Within r²SCAN, BeSiAs₂ [Pmc2₁] is found to have a formation energy of -0.28 eV per atom.
Within r²SCAN, ordered NiGe₀.₅Si₁.₅ [R-3m] is found to have a formation energy of -0.28 eV per atom.
MnAs₃ [Im-3] was studied in r²SCAN, where its formation energy equals -0.16 eV per atom.
Within r²SCAN, ordered Cs₀.₅Na₀.₅Sn₀.₂₅Si₂.₇₅As₂.₅P₀.₅ [Pm] is found to have a formation energy of -0.30 eV per atom.
Cu₃Ge₂Nb₂O₁₂ [Pn-3] was studied in r2SCANh, where its formation energy equals -1.88 eV per atom.
Mg2Sc2O5 [Cmcm] was studied in r²SCAN, where its formation energy equals -3.38 eV per atom.
Within r²SCAN, RbMgVO4 [Pnma] is found to have a formation energy of -2.66 eV per atom.
Within r2SCAN+rVV10, RbBaInP₂ [C2/m] is found to have a formation energy of -0.79 eV per atom.
Within r²SCAN, ZrIr₂Pt [P4/mmm] is found to have a formation energy of -0.90 eV per atom.
Rb₅K₂Ag₈V₅O₂₀ [C2] was studied in r2SCAN+rVV10, where its formation energy equals -1.81 eV per atom.
Within r2SCAN+U, Ni₃Mn₃V₄O₁₆ [C2] is found to have a formation energy of -2.10 eV per atom.
TaPd₂₄Cu₂Zn₁₀Al₁₁ [P-3m1] was studied in r²SCAN, where its formation energy equals -0.69 eV per atom.